Calculated properties

| formula | space group | functional | remark | enthalpy of mixing ΔH_mix from the Fd-3m end members TaCo2 and TaNi2 [meV/atom] |
|---|---|---|---|---|
| Ta2CoNi3 | R-3m | HSE06 hybrid DFT | doubtful: the cell and its end members may not have kept one structure | 64.67 |